Simulation summary

| formula | space group | case | theory | remark | result | experimental value |
|---|---|---|---|---|---|---|
| In3CuAu3Pd2 | P-62m | at 5 GPa | r2SCAN | - | near-Fermi-level density of states (DOS, window half-width ≈ 0.2 eV) 0.288 states/eV per atom | - |
| RuCaSr2O6 | I4/m | under biaxial strain of -2.4% in the (001) plane, other dimensions fixed | LDA | - | near-Fermi-level density of states (DOS, window half-width ≈ 0.2 eV) 0.468 states/eV per atom; spin polarization around the Fermi energy 45.47 %; maximum local spin moment 0.828 μ_B; strain energy Es 14.14 meV per atom; ⟨σ∥⟩ (tension positive) -7.904 GPa | - |
| La4GeSi3 | Pmm2 | -1.5% biaxial strain in the (001) plane | HISS | - | near-Fermi-level density of states (DOS, window half-width ≈ 0.2 eV) 0.670 states/eV per atom; strain energy Es 6.457 meV per atom; ⟨σ∥⟩ (tension positive) -2.668 GPa | - |
| TaSe2 | Fmm2 | under biaxial strain of +2% in the (010) plane, other dimensions fixed | LDA | - | near-Fermi-level density of states (DOS, window half-width ≈ 0.2 eV) 0.870 states/eV per atom; ⟨vF⟩ 2.527 10⁵ m/s | - |
| PbSiSb2 | P3m1 | - | rVV10 | - | near-Fermi-level density of states (DOS, window half-width ≈ 0.2 eV) 0.270 states/eV per atom; ⟨vF⟩ 6.912 10⁵ m/s | - |
| AlIn4N4Sb | R3m | - | r²SCAN+D4 | - | near-Fermi-level density of states (DOS, window half-width ≈ 0.2 eV) 0.135 states/eV per atom | - |
| D019 GaMn3 | - | at 4 GPa | BEEF-vdW | not the ground state | near-Fermi-level density of states (DOS, window half-width ≈ 0.2 eV) 0.988 states/eV per atom; spin polarization around the Fermi energy 29.04 %; maximum local spin moment 2.923 μ_B | GaMn3 (D0_19, P63/mmc) at ambient pressure: ordered moment 2.4 μB (for Mn) |
| Cu2AgIr | P2/m | - | WC | - | near-Fermi-level density of states (DOS, window half-width ≈ 0.2 eV) 0.703 states/eV per atom; ⟨vF⟩ 3.953 10⁵ m/s | - |
| Zn3PdBa | Pm-3m | - | HSE06 | - | near-Fermi-level density of states (DOS, window half-width ≈ 0.2 eV) 0.337 states/eV per atom; G_VRH 22.35 GPa; polycrystalline Young's modulus (Hill) 58.99 GPa; elastic stiffness coefficient c11 139.6 GPa; elastic stiffness coefficient c12 11.92 GPa; elastic stiffness coefficient c44 9.03 GPa | - |
| AuRh8 | I4/mmm | - | PBEsol | - | near-Fermi-level density of states (DOS, window half-width ≈ 0.2 eV) 1.552 states/eV per atom | - |
| CSe2 | P6_3/mmc | - | vdW-DF2 | - | near-Fermi-level density of states (DOS, window half-width ≈ 0.2 eV) 0.821 states/eV per atom; E − E(R-3c) 1121 meV per atom | - |
| GaInNb4C2 | P-6m2 | - | TM | - | near-Fermi-level density of states (DOS, window half-width ≈ 0.2 eV) 0.438 states/eV per atom | - |
| RuTa3 | Pm-3n | - | LAK | - | near-Fermi-level density of states (DOS, window half-width ≈ 0.2 eV) 0.612 states/eV per atom | - |
| V4N | Pm-3m | - | r2SCAN | - | near-Fermi-level density of states (DOS, window half-width ≈ 0.2 eV) 1.151 states/eV per atom | - |
| Mo2WO6 | C222 | - | HSE06 | - | near-Fermi-level density of states (DOS, window half-width ≈ 0.2 eV) 0.507 states/eV per atom | - |
| Al2Hf6PN | C2/m | lattice fixed to that of Ti6Al2PN | HSE06 | - | near-Fermi-level density of states (DOS, window half-width ≈ 0.2 eV) 0.352 states/eV per atom | - |
| CsCl-type PuS | - | - | HSE06 | - | near-Fermi-level density of states (DOS, window half-width ≈ 0.2 eV) 0.456 states/eV per atom; spin polarization around the Fermi energy 99.70 %; maximum local spin moment 5.383 μ_B | - |
| BiSbSe4 | C2/m | - | BEEF-vdW | - | near-Fermi-level density of states (DOS, window half-width ≈ 0.2 eV) 0.413 states/eV per atom | - |
| CuAu3 | Pmmn | - | HSE06 | - | near-Fermi-level density of states (DOS, window half-width ≈ 0.2 eV) 0.263 states/eV per atom | - |
| Pd2Ta5 | I4/mmm | +2.4% uniaxial deformation along [100] | MS1 | - | near-Fermi-level density of states (DOS, window half-width ≈ 0.2 eV) 0.853 states/eV per atom | - |
| ScBa2N4 | I4/mmm | - | TM | - | near-Fermi-level density of states (DOS, window half-width ≈ 0.2 eV) 1.027 states/eV per atom | - |
| LaMnAl6 | P4/mmm | - | PBEsol | - | near-Fermi-level density of states (DOS, window half-width ≈ 0.2 eV) 0.526 states/eV per atom; spin polarization around the Fermi energy -36.40 %; maximum local spin moment 2.291 μ_B; MAE (positive for easy axis) -0.038 meV per atom; magnetocrystalline anisotropy constant K (K > 0 for an easy axis) -0.324 MJ/m³; orbital magnetic moment of the most magnetic element 0.030 μ_B | - |
| Co3MoW2 | Pmm2 | - | HSE06 | doubtful: the k-mesh, or the interpolation on it, may be too coarse | near-Fermi-level density of states (DOS, window half-width ≈ 0.2 eV) 0.613 states/eV per atom | - |
| Co4FeNi5 | P4/mmm | - | LDA | - | near-Fermi-level density of states (DOS, window half-width ≈ 0.2 eV) 1.490 states/eV per atom; spin polarization around the Fermi energy -78.02 %; maximum local spin moment 2.721 μ_B | - |